{"formula": "clean W(110) vs. amorphous SiO2 with 4.1 OH/nm²", "case": "initial uptake of WCl5 after the inhibitor (dimethylamino)trimethylsilane (100 Pa; a full layer wherever it stays), precursor supplied at 10 Pa", "xc": "transition-state theory on rev-vdW-DF2//r²SCAN+rVV10 (no better than guessing on published processes)", "remark": "this method missed its lab check on sticking probabilities; first steps on ideal surfaces, not a film's selectivity; one patch of a glass that a learned potential made; the slab has a lower form; this approach missed its lab check on selectivity; uptake on W(110) may be too high", "log10 of the uptake rate on W(110) over that on SiO2 (250 °C)": 19.2}